Simulation summary

At the linear response in r2SCAN level, NbGa3 (I4/mmm) shows a λ of 0.12.

At the r2SCAN, from the Fermi surface level, monoclinic Nb₂SbS₂ (P2₁/m) shows an average plasma frequency of 2.35 eV.

According to r2SCAN meta-GGA, K3ScNb2O8 (P-3m1) has a cell volume per atom of 16.3 Å³ per atom.

According to r2SCAN+rVV10, CuCdGaS3 (Cm) has a volumetric mass density of 4.64 g/cm3, a formation energy ΔEcp relative to the most competing phases of 27 meV per atom and an energy of cohesion of 3.66 eV per atom.

At the r2SCAN meta-GGA level, Li3HoSb2 (P-3m1) shows a ¹²¹Sb quadrupole coupling constant of 0.24 mm/s.

At the Boltzmann equation in the hybrid HSE06 level, monoclinic Mg₂ZnTe₃ (Cc) shows a max-to-min anisotropy ratio of the phonon thermal conductivity at 300 K from HSE06 BTE calculations of 1.13, a smallest principal value of the HSE06 BTE lattice thermal conductivity tensor at 300 K of 10.09 W/(m K), an avg. phonon linewidth/frequency (300 K, BTE, HSE06) of 0.93 %, an average κL at 300 K (HSE06, BTE) of 10.62 W/(m K) and a HSE06 mean lattice thermal conductivity κ_lat at 300 K including boundary scattering in 20 nm grains of 1.98 W/(m K).

According to r2SCAN meta-GGA, tetragonal Cu₂MgSnTe₄ (I4̄2m) has a κph,a (300 K, r2SCAN BTE) of 6.44 W/(m K), a lattice thermal conductivity along the b axis at 300 K (BTE, r2SCAN) of 6.44 W/(m K), a phonon thermal conductivity along the c axis at 300 K from r2SCAN Boltzmann transport calculations of 5.32 W/(m K), a thermal-conductivity-weighted median phonon mean free path at 300 K from r2SCAN BTE calculations of 112.5 nm, a mean κ_lat at 300 K with no phonon–isotope scattering (r2SCAN phonon BTE) of 6.17 W/(m K) and a four-phonon scattering fraction for heat-carrying modes at 300 K from the Boltzmann transport equation with r2SCAN of 17.7 %.

At the r2SCAN+U level, Na4Fe(P3O9)2·2H2O (P-1) (remark: the magnetic order is undecided) shows a net spin moment of 0.11 μ_B/atom.